{"formula": "MgSb2S4", "sg": "No. 36", "case": "(010) surface plane", "xc": "r2SCAN+rVV10", "E_surf [J/m²]": 0.42}
{"formula": "Ir4GaAl2", "sg": "I4/mmm", "case": "(105) surface", "xc": "DFT (r2SCAN)", "E_surf [J/m²]": 2.06}
{"formula": "Ni3MoTi4", "sg": "No. 25", "case": "(001) surface plane, spin-paired calculation", "xc": "DFT (r2SCAN)", "E_surf [J/m²]": 1.64}
{"formula": "Ir3Fe", "sg": "No. 217", "case": "(211) surface plane", "xc": "DFT (r2SCAN)", "E_surf [J/m²]": 2.63}
{"formula": "RuCo4La", "sg": "No. 65", "case": "(010) surface plane", "xc": "DFT (r2SCAN)", "E_surf [J/m²]": 1.62}
{"formula": "Mn3Sc2Si", "sg": "No. 5", "case": "(001) surface plane", "xc": "DFT (r2SCAN)", "E_surf [J/m²]": 1.79}
{"formula": "orthorhombic perovskite AlScO3", "case": "(102) surface plane", "xc": "DFT (r2SCAN)", "E_surf [J/m²]": 1.83}
{"formula": "cubic Laves phase Ni2Zr", "case": "(331) surface plane, spin-paired calculation", "xc": "DFT (r2SCAN)", "E_surf [J/m²]": 2.13}
{"formula": "TiFeLa2AsN3", "sg": "No. 129", "case": "(101) surface plane", "xc": "DFT (r2SCAN)", "E_surf [J/m²]": 1.23}
{"formula": "Cs4(OCN)Cl3", "sg": "I4mm", "case": "(211) surface", "xc": "DFT (r2SCAN)", "E_surf [J/m²]": 0.15}
{"formula": "Ti2Mn3CoGa2", "sg": "Pn-3m", "case": "(110) surface", "xc": "DFT (r2SCAN)", "E_surf [J/m²]": 1.75}
{"formula": "Fe5B3", "sg": "No. 140", "case": "(001) surface plane, same facet, different termination", "xc": "DFT (r2SCAN)", "E_surf [J/m²]": 2.63}
{"formula": "Al2W3N6", "sg": "Cmcm", "case": "(135) surface", "xc": "DFT (r2SCAN)", "remark": "perhaps lowered by a distortion", "E_surf [J/m²]": 2.32}
{"formula": "Sc2S3", "sg": "No. 70", "case": "(013) surface plane", "xc": "DFT (r2SCAN)", "E_surf [J/m²]": 0.56}
{"formula": "CoNiGaAs", "sg": "Pmn21", "case": "(111) surface", "xc": "DFT (r2SCAN)", "E_surf [J/m²]": 1.46}
{"formula": "CrY6Te2", "sg": "No. 189", "case": "(11-20) surface plane", "xc": "DFT (r2SCAN)", "E_surf [J/m²]": 0.86}
{"formula": "AlNiBO4", "sg": "No. 62", "case": "(011) surface plane", "xc": "DFT (r2SCAN)", "E_surf [J/m²]": 1.58}
{"formula": "MoCuO4-III", "case": "(11-1) surface plane", "xc": "DFT (r2SCAN)", "E_surf [J/m²]": 0.40}
{"formula": "CaFe2O4", "sg": "R-3m", "case": "(0001) surface", "xc": "DFT (r2SCAN)", "E_surf [J/m²]": 0.63}
{"formula": "Fe2CuGeC2O4F12", "sg": "No. 15", "case": "(001) surface plane", "xc": "r2SCAN+rVV10", "remark": "may be polar", "E_surf [J/m²]": 0.59}
{"formula": "VHf3Mg4N8", "sg": "No. 166", "case": "(01-12) surface plane", "xc": "DFT (r2SCAN)", "E_surf [J/m²]": 1.18}
{"formula": "SnAlPtIrHf2Li2", "sg": "No. 9", "case": "(021) surface plane", "xc": "DFT (r2SCAN)", "remark": "may be polar", "E_surf [J/m²]": 1.70}
{"formula": "TcSn2O6", "sg": "No. 60", "case": "(001) surface plane", "xc": "DFT (r2SCAN)", "E_surf [J/m²]": 1.62}
{"formula": "Ag3VO4", "sg": "Pmn21", "case": "(110) surface", "xc": "DFT (r2SCAN)", "remark": "perhaps lowered by a distortion", "E_surf [J/m²]": 0.35}
{"formula": "Pt3ZnO4", "sg": "No. 65", "case": "(021) surface plane", "xc": "DFT (r2SCAN)", "E_surf [J/m²]": 1.10}
{"formula": "Al4Co8Fe3Zr", "sg": "No. 123", "case": "(113) surface plane", "xc": "DFT (r2SCAN)", "E_surf [J/m²]": 2.51}
{"formula": "CaBa2Cs6I12", "sg": "No. 148", "case": "(11-20) surface plane", "xc": "DFT (r2SCAN)", "E_surf [J/m²]": 0.11}
{"formula": "Tc2SrK2O5F2", "sg": "No. 129", "case": "(001) surface plane", "xc": "DFT (r2SCAN)", "E_surf [J/m²]": 0.16}
{"formula": "HfNbMn4", "sg": "P63mc", "case": "(11-21) surface", "xc": "DFT-PBEsol", "E_surf [J/m²]": 3.17}
{"formula": "BiSnHgSr2Li", "sg": "No. 156", "case": "(0001) surface plane", "xc": "DFT (r2SCAN)", "E_surf [J/m²]": 0.70}
{"formula": "CsRbKAuPb3Sn", "sg": "Pc", "case": "(201) surface", "xc": "r2SCAN+rVV10", "remark": "may be polar", "E_surf [J/m²]": 0.35}
{"formula": "Bi4In3AgMg", "sg": "No. 215", "case": "(100) surface plane", "xc": "r2SCAN+rVV10", "E_surf [J/m²]": 0.42}